Computed values

With r²SCAN, with independent particles, we obtain for tetragonal LaTcSi (P4/nmm) a film extinction coefficient at 365 nm of 2.41 and a 365 nm refractive index (RI) of the film of 2.76.